Computed values

Calculations on HfTi5 [Amm2] with PET-OMat-S (machine-learned potential) yield a compression modulus of 103 GPa.
Calculations on BaHg2 [Imma] with BLYP (remark: doubtful: it relaxed to a cell whose proportions differ from the given one's by over 8%) yield a compression modulus of 43 GPa.
With PBEsol, we obtain for CoRh2Nb [P4/mmm] a compression modulus of 274 GPa.
With HISS, we obtain for CoOsCaC2 [I-4m2] a compression modulus of 142 GPa.